Computed values

| Crystal | Space group | Case | Method | Result |
|---|---|---|---|---|
| α-antimony tritelluride | - | Ru at an interstitial site (Ru_i) | r2SCAN+rVV10 | shortest Ru–Te separation, defect charge +1 2.76 Å; shortest Ru–Sb separation, defect charge -2 2.56 Å |
| ZnTe | F-43m | Ru on Zn's site | HSE06 | shortest Ru–Te separation, defect charge +1 2.56 Å; Ru displacement from the ideal lattice site, charge state +1 0.07 Å; shortest Ru–Te separation, defect charge 0 2.57 Å; Ru displacement from the ideal lattice site, charge state 0 0.01 Å; shortest Ru–Te separation, defect charge -1 2.65 Å; Ru displacement from the ideal lattice site, charge state -1 0.03 Å |